compound	symmetry	method	remark	ΔE_mix vs. C2/m Ni2TeSe3 and C2/m Ni2SSe3 [meV per atom]
Ni4TeSSe6	Cm	LDA	doubtful: it includes the strain energy of another functional's geometry	11.33